First-principles data

With HSE06+rVV10 on r2SCAN+rVV10 geometries, we obtain for one Ca atom on defect-free freestanding single-layer 1T-HfSe2 (remark: not checked against measurements; may not be converged) an Eb for penetration through the sheet, from the landing site of 4.47 eV.